Calculated properties

Compound  Space group  Case  Theory  Remark  Electronic density of states near the Fermi level (within about 0.2 eV) [states/eV per atom]
ordered Zr<sub>0.5</sub>Ti<sub>0.5</sub>Si<sub>2</sub>  Pmma  (100)-oriented surface, 3.6 Å film  r2SCAN meta-GGA  doubtful  0.527